sublimation Al2(NEt2)2(tBu)2Cl2(s) → Al2(NEt2)2(tBu)2Cl2(g), hypothetical molecular crystal built by substitution in the Ga analogue's structure, P-1, 1 f.u. in the primitive cell by PBE0-D4//rev-vdW-DF2 (remark: the same calculation in rev-vdW-DF2 missed its lab check on differences between like compounds) → static sublimation energy (no vibrations) 112.5 kJ/mol, sublimation enthalpy at 298 K 109.7 kJ/mol, D4 dispersion part of the static sublimation energy 123.2 kJ/mol
sublimation 1/2 Zn2(C7H12NS2)4(s) → ZnC14H24N2S4(g) (C7H12NS2 has SMILES S=C([S-])N1CCCCCC1), molecular solid, P21/c, 2 f.u. per primitive cell by r2SCAN-D4//rev-vdW-DF2 (remark: the same calculation in rev-vdW-DF2 missed its lab check on differences between like compounds) → static sublimation energy (no vibrations) 165.1 kJ/mol, sublimation enthalpy at 298 K (estimated as the static energy minus 2RT) 160.1 kJ/mol
solid Ta(NEt2)5, molecular crystal, space group P1, 3 formula units per primitive cell, hypothetical packing copied from the Nb analogue by rev-vdW-DF2 (remark: this method missed its lab check on differences between like compounds; this functional's sublimation energies depend on the pseudopotentials) → static sublimation energy (no vibrations) 139.9 kJ/mol, sublimation enthalpy at 298 K (estimated as the static energy minus 2RT) 134.9 kJ/mol, energy to separate the crystal into unrelaxed molecules 145.3 kJ/mol, energy change of a free molecule on relaxing from its shape in the crystal -5.4 kJ/mol
solid Zr(C14H25N2)2(NEt2)2 (C14H25N2 has SMILES CC(=NC1CCCCC1)[N-]C1CCCCC1), molecular solid, P21/c, 4 f.u. per primitive cell by rev-vdW-DF2 (remark: this method missed its lab check on differences between like compounds; this functional's sublimation energies depend on the pseudopotentials) → static sublimation energy (no vibrations) 190.3 kJ/mol, sublimation enthalpy at 298 K (estimated as the static energy minus 2RT) 185.4 kJ/mol, energy to separate the crystal into unrelaxed molecules 198.7 kJ/mol, energy change of a free molecule on relaxing from its shape in the crystal -8.4 kJ/mol
the sublimation 1/2 In2(C8H18As)2(Et)4(s) → InAsC12H28(g) (C8H18As has SMILES CC(C)(C)[As-]C(C)(C)C), molecular crystal, space group P2/c, 2 formula units per primitive cell by rev-vdW-DF2 (remark: this method missed its lab check on differences between like compounds; this functional's sublimation energies depend on the pseudopotentials) → static sublimation energy (no vibrations) 167.4 kJ/mol, sublimation enthalpy at 298 K (estimated as the static energy minus 2RT) 162.4 kJ/mol
solid C3H12BN (SMILES [BH3-][N+](C)(C)C), R3m molecular crystal with 1 formula unit in the primitive unit cell by r2SCAN+rVV10//rev-vdW-DF2 (remark: the same calculation in rev-vdW-DF2 missed its lab check on differences between like compounds) → static sublimation energy (no vibrations) 74.6 kJ/mol, sublimation enthalpy at 298 K 69.0 kJ/mol
solid Zr(C12H26N2O2)(OiPr)2 (C12H26N2O2 has SMILES CN(CCN(C)CC(C)(C)[O-])CC(C)(C)[O-]), molecular crystal, P-1 symmetry, primitive-cell Z = 2, hypothetical structure with the Ti analogue as template by r2SCAN+rVV10//rev-vdW-DF2 (remark: the same calculation in rev-vdW-DF2 missed its lab check on differences between like compounds) → static sublimation energy (no vibrations) 127.1 kJ/mol, sublimation enthalpy at 298 K (estimated as the static energy minus 2RT) 122.2 kJ/mol
solid Ru(C18H24) (C18H24 has SMILES CC(C)C(c1ccc[cH-]1)C([c-]1cccc1)C(C)C), molecular crystal, space group P21, 2 formula units per primitive cell by r2SCAN-D4//rev-vdW-DF2 (remark: the same calculation in rev-vdW-DF2 missed its lab check on differences between like compounds) → static sublimation energy (no vibrations) 111.0 kJ/mol, sublimation enthalpy at 298 K (estimated as the static energy minus 2RT) 106.1 kJ/mol, D4 dispersion part of the static sublimation energy 72.3 kJ/mol
solid Ga(C4H10NO)(Me)2 (C4H10NO has SMILES CNCCC[O-]), molecular crystal, space group P21, 2 formula units per primitive cell by PBE0-D4//rev-vdW-DF2 (remark: the same calculation in rev-vdW-DF2 missed its lab check on differences between like compounds) → static sublimation energy (no vibrations) 115.7 kJ/mol, sublimation enthalpy at 298 K 110.6 kJ/mol, D4 dispersion part of the static sublimation energy 75.5 kJ/mol
sublimation 1/4 Zn4(OCH2tBu)4(Et)4(s) → ZnC7H16O(g), molecular solid, P42/n, 2 f.u. per primitive cell by PBE0-D4//rev-vdW-DF2 (remark: the same calculation in rev-vdW-DF2 missed its lab check on differences between like compounds) → static sublimation energy (no vibrations) 153.3 kJ/mol, sublimation enthalpy at 298 K 148.7 kJ/mol
sublimation Ga2(C7H10NO)2(Me)4(s) → Ga2(C7H10NO)2(Me)4(g) (C7H10NO has SMILES [O-]N=C1CC2CCC1C2), molecular solid, C2/c, 2 f.u. per primitive cell by r2SCAN-D4//rev-vdW-DF2 (remark: the same calculation in rev-vdW-DF2 missed its lab check on differences between like compounds) → static sublimation energy (no vibrations) 140.0 kJ/mol, sublimation enthalpy at 298 K (estimated as the static energy minus 2RT) 135.0 kJ/mol, D4 dispersion part of the static sublimation energy 91.6 kJ/mol
solid C12H24Si3 (SMILES C[Si](C)(C)C#C[Si](C)(C)C#C[Si](C)(C)C), molecular crystal, space group Fdd2, 2 formula units per primitive cell by PBE0-D4//rev-vdW-DF2 (remark: the same calculation in rev-vdW-DF2 missed its lab check on differences between like compounds) → static sublimation energy (no vibrations) 107.1 kJ/mol, sublimation enthalpy at 298 K (estimated as the static energy minus 2RT) 102.1 kJ/mol, D4 dispersion part of the static sublimation energy 117.2 kJ/mol